First-principles data

1. unmodified copper (111), ordered monolayer of the phosphonic acid C6H7O3P (R-PO(OH)2 → RPO3H* + ½ H2, R = phenyl), molecules packed at 4.55 per nm², 2 to a cell: BEEF-vdW on rev-vdW-DF2 geometries (remark: this kind of calculation missed its lab check; such changes were mostly too negative) coating-induced work function change -1.02 eV
2. bare m-HfO<sub>2</sub>(-111) surface, ordered monolayer of the carboxylic acid C3H6O2 (R-COOH → RCOO* + H*, R = ethyl, H* on a surface anion), molecules packed at 2.29 per nm², 1 to a cell: BEEF-vdW on rev-vdW-DF2 geometries (remark: this kind of calculation missed its lab check; such changes were mostly too negative) coating-induced vacuum level shift without band bending -1.33 eV
3. Al<sub>2</sub>O<sub>3</sub>(0001) (α phase, clean surface), ordered monolayer of the carboxylic acid C12H22O2 (R-COOH → RCOO* + H*, R = undec-10-enyl, H* on a surface anion), molecules packed at 5.11 per nm², 1 to a cell: BEEF-vdW on rev-vdW-DF2 geometries (remark: this kind of calculation missed its lab check; such changes were mostly too negative) coating-induced vacuum level shift without band bending 0.09 eV
4. bare Mo(110), ordered monolayer of the thiol C10H5F17S (R-SH → RS* + ½ H2, R = 1H,1H,2H,2H-perfluorodecyl), 2.86 molecules per nm², 1 per cell: rev-vdW-DF2 (remark: this kind of calculation missed its lab check; such changes were mostly too negative) coating-induced work function change -0.16 eV